compound, case, method, remark, thermochemical threshold at 0 K [eV]
"dissociative electron ionisation of an isolated HfHF₃ molecule giving neutral HfF₃, H⁺ and 2 outgoing electrons", -, ωB97M-V//ωB97X-D3(BJ), not checked against measurements, 16.90
gas-phase EI fragmentation SiH₂BrI + e⁻ → [SiH₂Br]⁺ + I + 2e⁻, -, r²SCAN-D4//ωB97X-D3(BJ), not checked against measurements, 10.97
gas-phase dissociative ionization e⁻ + Rh(EtCp)(cod) → Rh(cod) + EtCp⁺ + 2 e⁻, "cod: 1,5-cyclooctadiene", ωB97M-V//ωB97X-D3(BJ), not checked against measurements; a ground state's spin is unsure, 11.88
the gas-phase dissociative electron attachment e⁻ + RuCl2(NH2) → RuCl(NH2) + Cl⁻, -, ωB97M-V//ωB97X-D3(BJ), not checked against measurements, -0.51
"dissociative electron ionisation of an isolated GeHF₂Cl molecule giving neutral GeHFCl, F⁺ and 2 outgoing electrons", -, r²SCAN-D4//ωB97X-D3(BJ), not checked against measurements, 22.81
gas-phase EI fragmentation IrO₂I + e⁻ → [IrO₂]⁺ + I + 2e⁻, -, B2GP-PLYP-D3(BJ)//ωB97X-D3(BJ), "not checked against measurements; includes a large, rough spin-orbit shift", 12.96
dissociative electron capture by gaseous Mo(CO)₃(PH₃) to form the Mo(CO)₂(PH₃)⁻ anion and neutral CO, -, PBE0-D3(BJ)//ωB97X-D3(BJ), not checked against measurements, 1.10
the gas-phase ion-pair formation e⁻ + MoMeCl3 → MoMeCl2⁺ + Cl⁻ + e⁻, -, ωB97M-V//ωB97X-D3(BJ), not checked against measurements, 8.56
gas-phase dissociative electron attachment e⁻ + IrCp(CO)2 → Ir(CO)2⁻ + Cp, -, PBE0-D3(BJ)//ωB97X-D3(BJ), not checked against measurements, 2.09
gas-phase dissociative electron attachment e⁻ + Mo(NtBu)2H → Mo(NtBu)H⁻ + NtBu, -, r²SCAN-D4//ωB97X-D3(BJ), not checked against measurements; a ground state's spin is unsure, 4.17
"dissociative (e,2e) ionization of gas-phase InF₃(C₂H₄) to C₂H₄⁺ and neutral InF₃", -, CCSD(T)//ωB97X-D3(BJ), not checked against measurements, 11.22
electron-impact polar dissociation of Ti(NH₂) gas to NH₂⁻ + Ti⁺, -, ωB97M-V//ωB97X-D3(BJ), "not checked against measurements; unsure, as CCSD(T) disagrees", 9.20